Calculated properties

| Formula | Space group | Method | Result |
|---|---|---|---|
| α2-AlTi₃(101̄0) surface | - | r2SCAN | work function 3.48 eV |
| Ag₂AuGe₂P₆Si₃ | Cm, no. 8 | r2SCAN | volume 20.2 Å³/atom |
| ScSe₂Y | R3̄m, no. 166 | r2SCAN | density 5.48 g/cm³; energy above competing phases 24 meV/atom; states at Fermi level 0.55 per eV per atom |
| BSe₃Ta | P3m1, no. 156 | r²SCAN+rVV10 | density 7.60 g/cm³; energy above competing phases 163 meV/atom; cohesive energy 5.04 eV/atom; states at Fermi level 0.11 per eV per atom |
| In₂S₄Sc | Cmmm, no. 65 | linear response in r²SCAN | electron-phonon coupling λ 0.35 |
| AuGePd₇ | Imm2, no. 44 | r2SCAN | formation energy -0.17 eV/atom |
| AgBO₄Zn₂ | I4̄2m, no. 121 | HSE06 | calculated band gap 2.13 eV |
| HfTi2O6 | Pbcn | HSE06 | volume 10.4 Å³/atom |
| ordered In₀.₈₇₅Ga₀.₁₂₅Se | R3m, no. 160 | r2SCAN | volume 30.1 Å³/atom |
| N₃Th₂V | Immm, no. 71 | r2SCAN | bulk modulus 199 GPa |
| Cu2PtSc3O6 | P-3m1 | r2SCAN | formation energy -2.51 eV/atom |
| Ca₂NNa₂(0001) surface | P3̄m1, no. 164 | r²SCAN+rVV10 | surface energy 0.29 J/m2 |